Calculated properties

According to DFT (PBE), wurtzite magnesium telluride(10-10) (4.0 Å slab) has a CBM depth below vacuum of 3.0 eV.